Computed values

| Formula | Space group | Case | Theory | Remark | Result |
|---|---|---|---|---|---|
| HfZrO4 (HZO) | Pc | O monovacancy paired with a W-on-Hf substitution (VO–WHf), polar orthorhombic phase, Hf and Zr in alternate (001) planes, charge +1, spin 1/2, on the O site with 2 Hf and 2 Zr at a mean 2.19 Å, about C1 symmetry, nucleus: Zr with 6 O at 2.03 to 2.34 Å, 3.35 Å from the atom with the most spin | r²SCAN on HSE06 geometries | not checked against measurements; the sign means little, as η is near 1 | quadrupolar coupling constant of ⁹¹Zr -27.6 MHz |
| monoclinic zirconia | - | Y-on-Zr substitution paired with a F-on-O substitution (YZr–FO), charge +1, spin 1/2, on the O site with 3 Zr at a mean 2.09 Å, about C1 symmetry, nucleus: Zr with 7 O at 2.06 to 2.27 Å, 4.3 Å from the atom with the most spin | r²SCAN on HSE06 geometries | - | quadrupolar coupling constant of ⁹¹Zr -32.7 MHz; local spin population from Voronoi analysis -0.001 electrons |